DFT results

## single Hf adatom supported on a MoTe2 monolayer sheet
transition-state theory on r2SCAN+rVV10 results
remark: this method missed its lab check on barriers; the adatom is metastable, as it's lower once it enters or rearranges the surface
Γ_hop per path in the easiest direction at 25 °C: 260 s⁻¹
Γ_hop per path in the easiest direction at 100 °C: 28000 s⁻¹
Γ_hop per path in the easiest direction at 250 °C: 5.6e+06 s⁻¹
Γ_hop per path in the easiest direction at 400 °C: 1.1e+08 s⁻¹

## adsorbed Os monomer on clean α-Al2O3(0001)
transition-state theory on HSE06//r2SCAN+rVV10 with r2SCAN+rVV10's prefactor results
remark: the same calculation in r2SCAN+rVV10 missed its lab check on barriers
Γ_hop per path in the easiest direction at 25 °C: 1.8e+06 s⁻¹
Γ_hop per path in the easiest direction at 100 °C: 3.1e+07 s⁻¹
Γ_hop per path in the easiest direction at 250 °C: 8.3e+08 s⁻¹
Γ_hop per path in the easiest direction at 400 °C: 5.1e+09 s⁻¹